DFT results

With r2SCAN+rVV10, we obtain for Ca1 Cd1 Rb2 Sb2 (space group Ibam) an absolute value of eQV_zz/h at the antimony nucleus of 239 MHz and a frequency of the uppermost Sb NQR line of 67.8 MHz.

With r2SCAN meta-GGA, we obtain for Ta2NbB6 (space group P6/mmm) an absolute value of eQV_zz/h at the niobium nucleus of 32.2 MHz, a frequency of the uppermost Nb NQR line of 5.37 MHz, a principal EFG component V<sub>zz</sub> at the B site of 0.04 ×10²¹ V/m², a η of the EFG at B of 0.56, an absolute value of eQV_zz/h at the boron nucleus of 0.042 MHz and a frequency of the uppermost B NQR line of 0.022 MHz.

Calculations on tetragonal MgRh<sub>3</sub>Sc<sub>4</sub> (space group P4/mmm) with r2SCAN meta-GGA yield an absolute value of eQV_zz/h at the magnesium nucleus of 0.767 MHz and a frequency of the uppermost Mg NQR line of 0.230 MHz.

With r2SCAN meta-GGA, we obtain for tetragonal LaNNi (space group P4<sub>2</sub>/mmc) an absolute value of eQV_zz/h at the nickel nucleus of 19.4 MHz, a frequency of the uppermost Ni NQR line of 9.83 MHz, a principal EFG component V<sub>zz</sub> at the N site of -1.85 ×10²¹ V/m², a η of the EFG at N of 0.65, an absolute value of eQV_zz/h at the nitrogen nucleus of 0.917 MHz and a frequency of the uppermost N NQR line of 0.837 MHz.

With r2SCAN meta-GGA, we obtain for SrPdAsO6 (space group P312) an absolute value of eQV_zz/h at the arsenic nucleus of 14.1 MHz, a frequency of the uppermost As NQR line of 7.07 MHz, a principal EFG component V<sub>zz</sub> at the O site of -9.81 ×10²¹ V/m², a η of the EFG at O of 0.92, an absolute value of eQV_zz/h at the oxygen nucleus of 6.07 MHz and a frequency of the uppermost O NQR line of 1.63 MHz.

With r2SCAN meta-GGA, we obtain for CaAu10In (space group Pmmm) an absolute value of eQV_zz/h at the indium nucleus of 261 MHz and a frequency of the uppermost In NQR line of 43.1 MHz.

With r2SCAN meta-GGA, we obtain for BaCu2Zn3 (space group Cmcm) an absolute value of eQV_zz/h at the copper nucleus of 13.1 MHz and a frequency of the uppermost Cu NQR line of 6.75 MHz.

With r2SCAN+U, we obtain for monoclinic CaGe<sub>2</sub>O<sub>7</sub>V (space group C2) an absolute value of eQV_zz/h at the germanium nucleus of 35.7 MHz, a frequency of the uppermost Ge NQR line of 5.75 MHz, a principal EFG component V<sub>zz</sub> at the V site of 2.99 ×10²¹ V/m², a η of the EFG at V of 0.03, an absolute value of eQV_zz/h at the vanadium nucleus of 3.77 MHz and a frequency of the uppermost V NQR line of 0.807 MHz.

Calculations on K2NiBr2Cl4 (space group I4/mmm) with r2SCAN+U+rVV10 yield an absolute value of eQV_zz/h at the nickel nucleus of 4.89 MHz, a frequency of the uppermost Ni NQR line of 2.44 MHz, a principal EFG component V<sub>zz</sub> at the Br site of 56.5 ×10²¹ V/m², a η of the EFG at Br of 0.00, an absolute value of eQV_zz/h at the bromine nucleus of 422 MHz and a frequency of the uppermost Br NQR line of 211 MHz.

Calculations on Chevrel-phase MnMo<sub>6</sub>Se<sub>8</sub> with r2SCAN meta-GGA yield an absolute value of eQV_zz/h at the molybdenum nucleus of 1.45 MHz and a frequency of the uppermost Mo NQR line of 0.421 MHz.

With r2SCAN meta-GGA, we obtain for tetragonal Pt<sub>9</sub>ScV<sub>2</sub> (space group P4/mmm) an absolute value of eQV_zz/h at the vanadium nucleus of 0.339 MHz and a frequency of the uppermost V NQR line of 0.073 MHz.

Calculations on C2H8ClN5O (space group P-1) with r2SCAN+rVV10 yield an absolute value of eQV_zz/h at the chlorine nucleus of 3.18 MHz and a frequency of the uppermost Cl NQR line of 1.60 MHz.

Calculations on tetragonal ordered CaMg<sub>0.5</sub>Zn<sub>1.5</sub>Si<sub>2</sub> (space group P-4m2) with r2SCAN meta-GGA yield an absolute value of eQV_zz/h at the magnesium nucleus of 4.30 MHz and a frequency of the uppermost Mg NQR line of 1.29 MHz.

With r2SCAN meta-GGA, we obtain for tetragonal Mn<sub>2</sub>MoNi<sub>9</sub> (space group P4/mmm) an absolute value of eQV_zz/h at the manganese nucleus of 1.08 MHz and a frequency of the uppermost Mn NQR line of 0.323 MHz.

With r2SCAN meta-GGA, we obtain for MgInCrS4 (space group Imma) an absolute value of eQV_zz/h at the indium nucleus of 67.5 MHz, a frequency of the uppermost In NQR line of 11.1 MHz, a principal EFG component V<sub>zz</sub> at the Cr site of -0.91 ×10²¹ V/m², a η of the EFG at Cr of 0.75, an absolute value of eQV_zz/h at the chromium nucleus of 3.30 MHz and a frequency of the uppermost Cr NQR line of 1.80 MHz.

With r2SCAN+rVV10, we obtain for triclinic ClINbSe<sub>2</sub> (space group P-1) an absolute value of eQV_zz/h at the iodine nucleus of 692 MHz, a frequency of the uppermost I NQR line of 193 MHz, a principal EFG component V<sub>zz</sub> at the Cl site of 11.8 ×10²¹ V/m², a η of the EFG at Cl of 0.85, an absolute value of eQV_zz/h at the chlorine nucleus of 23.3 MHz and a frequency of the uppermost Cl NQR line of 13.0 MHz.

Calculations on Sr2PdAuSb2 (space group P-6m2) with r2SCAN+rVV10 yield an absolute value of eQV_zz/h at the palladium nucleus of 67.7 MHz and a frequency of the uppermost Pd NQR line of 20.3 MHz.

With r2SCAN+U, we obtain for trigonal BaF<sub>6</sub>MgV (space group P-31c) an absolute value of eQV_zz/h at the magnesium nucleus of 0.979 MHz, a frequency of the uppermost Mg NQR line of 0.294 MHz, a principal EFG component V<sub>zz</sub> at the V site of 0.90 ×10²¹ V/m², a η of the EFG at V of 0.00, an absolute value of eQV_zz/h at the vanadium nucleus of 1.13 MHz and a frequency of the uppermost V NQR line of 0.243 MHz.

With r2SCAN+rVV10, we obtain for orthorhombic LuMgRbS<sub>3</sub> (space group Cmcm) an absolute value of eQV_zz/h at the lutetium nucleus of 985 MHz, a frequency of the uppermost Lu NQR line of 205 MHz, a principal EFG component V<sub>zz</sub> at the Mg site of -1.46 ×10²¹ V/m², a η of the EFG at Mg of 0.25, an absolute value of eQV_zz/h at the magnesium nucleus of 7.04 MHz and a frequency of the uppermost Mg NQR line of 2.09 MHz.

With r2SCAN meta-GGA, we obtain for trigonal BaIrO<sub>6</sub>Pd (space group P312) an absolute value of eQV_zz/h at the oxygen nucleus of 5.16 MHz and a frequency of the uppermost O NQR line of 1.41 MHz.

Calculations on triclinic C<sub>30</sub>H<sub>36</sub>Br<sub>2</sub>N<sub>2</sub>O<sub>4</sub> (space group P-1) with r2SCAN+rVV10 yield an absolute value of eQV_zz/h at the bromine nucleus of 595 MHz and a frequency of the uppermost Br NQR line of 302 MHz.

Calculations on hexagonal GaHfMn<sub>6</sub>Sn<sub>5</sub> (space group P-6m2) with r2SCAN meta-GGA yield an absolute value of eQV_zz/h at the manganese nucleus of 32.8 MHz, a frequency of the uppermost Mn NQR line of 9.32 MHz, a principal EFG component V<sub>zz</sub> at the Ga site of -7.35 ×10²¹ V/m², a η of the EFG at Ga of 0.55, an absolute value of eQV_zz/h at the gallium nucleus of 30.4 MHz and a frequency of the uppermost Ga NQR line of 16.0 MHz.

With r2SCAN+U, we obtain for MgMn5Ti(PO4)6 (space group P1) an absolute value of eQV_zz/h at the titanium nucleus of 10.3 MHz and a frequency of the uppermost Ti NQR line of 2.17 MHz.

With r2SCAN+U+rVV10, we obtain for tetragonal Cl<sub>4</sub>FRb<sub>2</sub>V (space group P4/mmm) an absolute value of eQV_zz/h at the vanadium nucleus of 10.3 MHz, a frequency of the uppermost V NQR line of 2.16 MHz, a principal EFG component V<sub>zz</sub> at the Cl site of 8.39 ×10²¹ V/m², a η of the EFG at Cl of 0.13, an absolute value of eQV_zz/h at the chlorine nucleus of 16.6 MHz and a frequency of the uppermost Cl NQR line of 8.31 MHz.

With r2SCAN+U+rVV10, we obtain for RbLiCuBr4 (space group P-1) an absolute value of eQV_zz/h at the lithium nucleus of 0.078 MHz, a frequency of the uppermost Li NQR line of 0.042 MHz, a principal EFG component V<sub>zz</sub> at the Cu site of -12.4 ×10²¹ V/m², a η of the EFG at Cu of 0.06, an absolute value of eQV_zz/h at the copper nucleus of 65.9 MHz and a frequency of the uppermost Cu NQR line of 33.0 MHz.

Calculations on tetragonal Co<sub>2</sub>Ga<sub>2</sub>Mn<sub>2</sub>NiRh (space group P-4m2) with r2SCAN meta-GGA yield an absolute value of eQV_zz/h at the nickel nucleus of 0.482 MHz, a frequency of the uppermost Ni NQR line of 0.241 MHz, a principal EFG component V<sub>zz</sub> at the Rh site of -0.31 ×10²¹ V/m², a η of the EFG at Rh of 0.00, a principal EFG component V<sub>zz</sub> at the Ga site of 1.85 ×10²¹ V/m² and a η of the EFG at Ga of 0.77.

Calculations on Cu2MnSnTe3S (space group Cm) with r2SCAN+rVV10 yield an absolute value of eQV_zz/h at the manganese nucleus of 23.3 MHz, a frequency of the uppermost Mn NQR line of 6.98 MHz, a principal EFG component V<sub>zz</sub> at the Sn site of 4.72 ×10²¹ V/m², a η of the EFG at Sn of 0.23, a principal EFG component V<sub>zz</sub> at the S site of 9.65 ×10²¹ V/m² and a η of the EFG at S of 0.11.

With r2SCAN+U, we obtain for triclinic Co<sub>2</sub>O<sub>6</sub>SbZn (space group P1) an absolute value of eQV_zz/h at the antimony nucleus of 72.1 MHz and a frequency of the uppermost Sb NQR line of 21.2 MHz.

With r2SCAN meta-GGA, we obtain for tetragonal Cu<sub>2</sub>ZnZr<sub>2</sub> (space group P4/mbm) an absolute value of eQV_zz/h at the copper nucleus of 11.2 MHz, a frequency of the uppermost Cu NQR line of 6.26 MHz, a principal EFG component V<sub>zz</sub> at the Zn site of 4.70 ×10²¹ V/m², a η of the EFG at Zn of 0.00, an absolute value of eQV_zz/h at the zinc nucleus of 13.9 MHz and a frequency of the uppermost Zn NQR line of 4.16 MHz.

Calculations on tetragonal LaNiOP (space group P4/nmm) with r2SCAN meta-GGA yield an absolute value of eQV_zz/h at the nickel nucleus of 3.51 MHz, a frequency of the uppermost Ni NQR line of 1.75 MHz, a principal EFG component V<sub>zz</sub> at the P site of 0.30 ×10²¹ V/m², a η of the EFG at P of 0.00, a principal EFG component V<sub>zz</sub> at the O site of 1.20 ×10²¹ V/m² and a η of the EFG at O of 0.00.

Calculations on tetragonal IrTiV<sub>2</sub> (space group P4<sub>2</sub>/mmc) with r2SCAN meta-GGA yield an absolute value of eQV_zz/h at the vanadium nucleus of 2.00 MHz and a frequency of the uppermost V NQR line of 0.425 MHz.

Calculations on rhombohedral Co<sub>4</sub>GaMn<sub>2</sub>Si (space group R-3m) with r2SCAN meta-GGA yield an absolute value of eQV_zz/h at the gallium nucleus of 1.13 MHz, a frequency of the uppermost Ga NQR line of 0.567 MHz, a principal EFG component V<sub>zz</sub> at the Si site of -0.41 ×10²¹ V/m² and a η of the EFG at Si of 0.00.